First-principles data

[r2SCAN ΔSCF on r2SCAN+rVV10 geometries] hydroxylated monoclinic HfO2(-111), with 2.3 terminal OH and 2.3 bridging OH per nm², C atom (bonded to 2 H and 2 C; one of 2 alike) of intact adsorbed BuOH, coverage 0.76 per nm² (remark: its lab check passed, but had no case like this): core-level C 1s binding energy (from the vacuum level of the adsorbate-free surface, calibrated to one measured line) = 290.48 eV
[HSE06 ΔSCF on r2SCAN+rVV10 geometries] α-cristobalite SiO2(101) surface with 4.9 single silanol groups per nm², C atom (in C2HO3Ru; bonded to O and Ru; one of 2 alike) of the adsorbed product of the step O-Ru(C5H5)(CO)2* + H2O → O-Ru(OH)(CO)2* + CpH (earlier: RuCpEt(CO)2 binds at O-H and loses Et as C2H6), areal coverage of 0.61 per square nanometer (remark: its lab check passed, but had no case like this; the product may have lower forms; less sure, as electrons probably drifted into a level that the hole pulls down): core-level C 1s binding energy (from the vacuum level of the adsorbate-free surface, calibrated to one measured line) = 294.64 eV
[r2SCAN ΔSCF on r2SCAN+rVV10 geometries] (2×2)-O/Ru(0001) (0.25 ML, hcp hollow), C atom (bonded to 3 H and C) of intact adsorbed Pt(MeCp)Me3, areal coverage of 0.99 per square nanometer (remark: its lab check passed, but had no case like this; partly dissociated, with a bond stretched by over 18%): core-level C 1s binding energy (from the Fermi level, calibrated to one measured line) = 284.94 eV
[PBEsol ΔSCF on r2SCAN+rVV10 geometries] bare C54-TiSi2(001), C atom (bonded to H, N and C, and to Si of the surface) of intact adsorbed pyrrole, coverage 0.64 per nm² (remark: its lab check passed, but had no case like this; the thin slab distorts; the surface is metastable, as it has a lower form): core-level C 1s binding energy (from the Fermi level, calibrated to one measured line) = 285.28 eV